- O vacancy with added H and F near the interface of SiO2 on Si(001) (model 2), depth in Si = 0.8 Å, relative to interface 1: HSE06 (remark: one site in one model; not checked against measurements) energy to remove the bound H and F as free atoms at constant charge 0 6.61 eV, binding energy (positive if bound) relative to a free H atom and a free F atom (Fermi level at the VBM of Si) 6.61 eV, binding energy (positive if bound) relative to a free H atom and a free F atom (Fermi level at mid-gap of Si) 6.61 eV, binding energy (positive if bound) relative to a free H atom and a free F atom (Fermi level at the CBM of Si) 6.61 eV
- an O vacancy with added H and F near the interface of amorphous SiO2 on amorphous InGaZnO4, 5.6 Å into the amorphous SiO2 from interface 1: HSE06 (remark: one site in one model; a lower state of another sort isn't counted; not checked against measurements) energy to remove the bound H and F as free atoms at constant charge +2 7.92 eV, E_bind (free H and F atom reference, >0 = bound), EF = E_VBM of amorphous InGaZnO₄ 7.92 eV, binding energy of one H and one F atom with respect to free atoms, positive for bound, Fermi level at the middle of the amorphous InGaZnO₄ band gap 7.92 eV, energy released on binding a free H atom and a free F atom, EF = E_CBM of a-InGaZnO₄ 7.92 eV